First-principles data

- InGaPAs (space group R3m), -2.4% biaxial strain in the (0001) plane: HSE06 calculated smallest valence-to-conduction band gap at the same k-point 0.936 eV
- La$_{2}$Ru$_{3}$Fe$_{3}$Si$_{4}$ (space group P2/m, monoclinic), -1.5% strain applied along the [010] axis: WC magnetization M 0.31 μ_B/atom
- WMo$_{3}$Se$_{8}$ (space group Pmm2, orthorhombic), +1.5% biaxial strain in (010), no Poisson relaxation: GLLB-SC conduction-band effective mass 0.69 m_0
- Ti$_{3}$Pd$_{3}$GeSi$_{2}$ (space group P$\bar{6}$2m, hexagonal), -3.6% biaxial strain in (0001), no Poisson relaxation: PBEsol near-Fermi-level density of states (DOS, window half-width ≈ 0.2 eV) 0.528 states/eV per atom, strain energy per atom 55.66 meV/atom, average in-plane stress (tensile positive) -17.57 GPa
- InGaAlN$_{3}$ (space group P3m1, trigonal), +0.75% equibiaxial strain in (11$\bar{2}$0): PET-OMat-S (machine-learned potential) strain energy per atom 1.568 meV/atom, average in-plane stress (tensile positive) 3.203 GPa
- GeSiN$_{2}$ (space group R3m, rhombohedral), +1% equibiaxial strain in (0001): MACE-MPA-0+D3(BJ) (machine-learned potential) average volume per atom 13.2 Å3/atom
- SrSnO$_{3}$ (strontium stannate) (space group I4/mcm, tetragonal), keeping the SrTiO$_{3}$ lattice: PBE (remark: without LO-TO splitting) ω$_{max}$(Γ) 873 cm⁻¹
- MnPtNi$_{6}$ (space group P4/mmm, tetragonal): revTPSS near-Fermi-level density of states (DOS, window half-width ≈ 0.2 eV) 1.299 states/eV per atom, electron spin polarization in an energy window around E$_{F}$ -47.04 %, maximum atom-resolved spin moment 3.254 μ_B
- CdSnO$_{2}$ (space group P4/nmm, tetragonal), at 0.5 GPa: LDA average volume per atom 15.0 Å3/atom
- HfTi$_{3}$Si$_{2}$Ge$_{2}$ (space group Pm, monoclinic): r2SCAN average volume per atom 16.0 Å3/atom
- TiMoN$_{2}$ (space group P$\bar{3}$m1, trigonal): revPBE bulk modulus B 300 GPa
- CSi$_{2}$O$_{6}$ (space group C2, monoclinic): MACE-MPA-0+D3(BJ) (machine-learned potential) average volume per atom 10.5 Å3/atom